First-principles data

a free-standing (100) film of 8 cation layers cut from tetragonal (P42/nmc) HfO2, indexed on a 3.6 × 3.6 × 5.2 Å cell, at +3% biaxial strain, bare by r2SCAN+rVV10 (remark: not checked against measurements; the film left that phase as it relaxed, and what it became depends on the search) => spacing between cation layers 1 and 2 (counted from the surface, mean of both faces) 1.064 Å, spacing between cation layers 2 and 3 (counted from the surface, mean of both faces) 2.498 Å, spacing between cation layers 3 and 4 (counted from the surface, mean of both faces) 1.196 Å, spacing between cation layers 4 and 5 (counted from the surface, mean of both faces) 2.409 Å